Calculated properties

r²SCAN+rVV10 predicts that the removal of one surface atom as GeO(g) on H-terminated Ge(110) (one H per top Ge) with 0.7 O per nm² adsorbed (periodic surface cell, 1.36 nm² in area) (remark: not checked against measurements; an upper bound) has a removal energy (at the easiest site found, with any ligands taken from the surface) of 3.53 eV.